Simulation summary

compound  symmetry  theory  result
NiPt2Zn8  Immm  DFT (r2SCAN)  mean Bader atomic volume of nickel 13.4 Å^3; mean Bader atomic volume of platinum 20.6 Å^3; mean Bader atomic volume of zinc 12.5 Å^3
orthorhombic Ba2CrTe3  No. 62  r2SCAN+rVV10  mean Bader atomic volume of barium 29.0 Å^3; mean Bader atomic volume of chromium 16.5 Å^3; mean Bader atomic volume of tellurium 47.2 Å^3
orthorhombic W5Ir6Pt  No. 71  DFT (r2SCAN)  mean Bader atomic volume of tungsten 12.9 Å^3; mean Bader atomic volume of iridium 16.3 Å^3; mean Bader atomic volume of platinum 16.1 Å^3
orthorhombic Mg6Ag2Zn  No. 71  DFT (r2SCAN)  mean Bader atomic volume of magnesium 9.1 Å^3; mean Bader atomic volume of silver 41.4 Å^3; mean Bader atomic volume of zinc 43.8 Å^3
hexagonal Ti4RhC2S  No. 187  DFT (r2SCAN)  mean Bader atomic volume of titanium 8.8 Å^3; mean Bader atomic volume of rhodium 21.3 Å^3; mean Bader atomic volume of carbon 13.1 Å^3; mean Bader atomic volume of sulfur 18.1 Å^3
trigonal Zr2Ni3AgAl2  No. 156  DFT (r2SCAN)  mean Bader atomic volume of zirconium 14.0 Å^3; mean Bader atomic volume of nickel 18.7 Å^3; mean Bader atomic volume of silver 21.9 Å^3; mean Bader atomic volume of aluminum 9.0 Å^3
cubic Na6CaCl8  No. 225  DFT (r2SCAN)  mean Bader atomic volume of sodium 9.3 Å^3; mean Bader atomic volume of calcium 12.7 Å^3; mean Bader atomic volume of chlorine 35.8 Å^3
triclinic Ac4Co3FeO12  No. 2  r2SCAN+U  mean Bader atomic volume of cobalt 7.3 Å^3; mean Bader atomic volume of iron 7.0 Å^3; mean Bader atomic volume of actinium 19.4 Å^3; mean Bader atomic volume of oxygen 11.3 Å^3
tetragonal La2ScPt3Sn4  No. 115  DFT (r2SCAN)  mean Bader atomic volume of lanthanum 23.3 Å^3; mean Bader atomic volume of scandium 12.3 Å^3; mean Bader atomic volume of platinum 27.5 Å^3; mean Bader atomic volume of tin 23.5 Å^3
triclinic Ba3Ga3N5  No. 2  DFT (r2SCAN)  mean Bader atomic volume of barium 24.5 Å^3; mean Bader atomic volume of gallium 10.2 Å^3; mean Bader atomic volume of nitrogen 16.5 Å^3
Mg6IrAg3  P21/m  DFT (r2SCAN)  mean Bader atomic volume of magnesium 6.5 Å^3; mean Bader atomic volume of iridium 41.8 Å^3; mean Bader atomic volume of silver 32.4 Å^3
monoclinic Ba2YMg2Bi4  No. 12  r2SCAN+rVV10  mean Bader atomic volume of barium 29.9 Å^3; mean Bader atomic volume of yttrium 18.3 Å^3; mean Bader atomic volume of magnesium 8.0 Å^3; mean Bader atomic volume of bismuth 52.0 Å^3
CrGe2F6  C2/c  r2SCAN+U+rVV10  mean Bader atomic volume of chromium 12.9 Å^3; mean Bader atomic volume of germanium 22.0 Å^3; mean Bader atomic volume of fluorine 14.6 Å^3
SrPd2As2  I4/mmm  DFT (r2SCAN)  mean Bader atomic volume of strontium 18.3 Å^3; mean Bader atomic volume of palladium 20.2 Å^3; mean Bader atomic volume of arsenic 20.8 Å^3
Rh3Te2  Ibam  DFT (r2SCAN)  mean Bader atomic volume of rhodium 16.7 Å^3; mean Bader atomic volume of tellurium 20.7 Å^3
dyscrasite (Ag3Sb)  No. 25  DFT (r2SCAN)  mean Bader atomic volume of silver 18.5 Å^3; mean Bader atomic volume of antimony 23.3 Å^3
orthorhombic Ba8InAl2  No. 71  DFT (r2SCAN)  mean Bader atomic volume of barium 37.1 Å^3; mean Bader atomic volume of indium 63.6 Å^3; mean Bader atomic volume of aluminum 58.3 Å^3
GdY3Ni4  Pm  DFT (r2SCAN)  mean Bader atomic volume of gadolinium 19.5 Å^3; mean Bader atomic volume of yttrium 16.9 Å^3; mean Bader atomic volume of nickel 22.7 Å^3
LaNi5Al7  Imm2  DFT (r2SCAN)  mean Bader atomic volume of lanthanum 19.8 Å^3; mean Bader atomic volume of nickel 18.2 Å^3; mean Bader atomic volume of aluminum 10.7 Å^3
trigonal In3SBr7  No. 156  r2SCAN+rVV10  mean Bader atomic volume of indium 15.3 Å^3; mean Bader atomic volume of sulfur 29.6 Å^3; mean Bader atomic volume of bromine 34.9 Å^3
monoclinic LaBiO2S  No. 11  DFT (r2SCAN)  mean Bader atomic volume of lanthanum 19.6 Å^3; mean Bader atomic volume of bismuth 21.4 Å^3; mean Bader atomic volume of oxygen 13.8 Å^3; mean Bader atomic volume of sulfur 33.2 Å^3
triclinic PtCu7Zn4  No. 2  DFT (r2SCAN)  mean Bader atomic volume of platinum 18.2 Å^3; mean Bader atomic volume of copper 11.9 Å^3; mean Bader atomic volume of zinc 12.1 Å^3
rhombohedral HfHTeBr  No. 160  r2SCAN+rVV10  mean Bader atomic volume of hafnium 12.9 Å^3; mean Bader atomic volume of hydrogen 6.0 Å^3; mean Bader atomic volume of tellurium 34.5 Å^3; mean Bader atomic volume of bromine 29.8 Å^3
monoclinic Tl3CaCu2F9  No. 5  r2SCAN+U  mean Bader atomic volume of thallium 26.0 Å^3; mean Bader atomic volume of calcium 11.2 Å^3; mean Bader atomic volume of copper 8.9 Å^3; mean Bader atomic volume of fluorine 13.5 Å^3
tetragonal ScFe2P2  No. 139  DFT (r2SCAN)  mean Bader atomic volume of scandium 10.3 Å^3; mean Bader atomic volume of iron 10.9 Å^3; mean Bader atomic volume of phosphorus 15.4 Å^3
monoclinic La2AuSi2  No. 12  DFT (r2SCAN)  mean Bader atomic volume of lanthanum 23.8 Å^3; mean Bader atomic volume of gold 27.0 Å^3; mean Bader atomic volume of silicon 23.7 Å^3
CaGa6Te10  C2  r2SCAN+rVV10  mean Bader atomic volume of calcium 15.5 Å^3; mean Bader atomic volume of gallium 17.2 Å^3; mean Bader atomic volume of tellurium 42.1 Å^3
tetragonal ZrSnTe  No. 139  DFT (r2SCAN)  mean Bader atomic volume of zirconium 16.0 Å^3; mean Bader atomic volume of tin 25.8 Å^3; mean Bader atomic volume of tellurium 32.1 Å^3
NaAgSn2Br6  R3  r2SCAN+rVV10  mean Bader atomic volume of sodium 9.4 Å^3; mean Bader atomic volume of silver 20.8 Å^3; mean Bader atomic volume of tin 25.1 Å^3; mean Bader atomic volume of bromine 38.5 Å^3
cubic Cr2FeAl  No. 216  DFT (r2SCAN)  mean Bader atomic volume of chromium 12.8 Å^3; mean Bader atomic volume of iron 16.1 Å^3; mean Bader atomic volume of aluminum 8.8 Å^3
Y3Rh2Ge3  Cmcm  DFT (r2SCAN)  mean Bader atomic volume of yttrium 15.7 Å^3; mean Bader atomic volume of rhodium 22.9 Å^3; mean Bader atomic volume of germanium 22.5 Å^3
tetragonal Ti2Mn2IrPtAl2  No. 115  DFT (r2SCAN)  mean Bader atomic volume of titanium 9.2 Å^3; mean Bader atomic volume of manganese 13.9 Å^3; mean Bader atomic volume of iridium 26.6 Å^3; mean Bader atomic volume of platinum 26.7 Å^3; mean Bader atomic volume of aluminum 6.4 Å^3